Simulation summary

Formula, System, Functional, Remark, Harm. freq. [cm^-1]
OH-terminated α-cristobalite SiO₂(101) with 4.9 single Si-OH groups per nm², "band of the antisymmetric Si-O stretch of O bonded to two Si (one mode per cell) at the reacting site after the step O-H* + SiMe2(NMe2)2 → O-SiMe(NMe2)2* + CH4, 1.6 nm² cell", r²SCAN+rVV10, such values missed their lab check in r2SCAN+rVV10; the product may have lower forms, 1125